Calculated properties

[RPBE//rev-vdW-DF2] P adatom on Pt(111) (remark: the same calculation in rev-vdW-DF2 missed its lab check): energy of formation from PH3(g) and H2(g) = -1.87 eV
[HSE06-D3(BJ)//r2SCAN+rVV10] (101)-oriented alpha-cristobalite SiO2 with a silanol number of 4.9 OH/nm2 (all single silanols), reaction O-Ta(NMe2)4* + N2H4 → O-Ta(NMe2)3(NHNH2)* + HNMe2 (co-reactant's ligand exchange; following O-H* + Ta(NMe2)5 → O-Ta(NMe2)4* + HNMe2; the grafted Ta is bonded to one O of the surface), simulation cell of area 1.63 nm² (remark: not checked against measurements): E_ads before reaction (negative = bound) = -0.64 eV, E(separated products) − E(separated reactants) = -0.25 eV, E(separated products) − E(separated reactants) at the best site found = -0.53 eV, relative energy of the adsorbed product state before desorption (separated reactants = 0) = -1.17 eV, energy change on desorption of the product molecule (adsorbed → gas) = 0.92 eV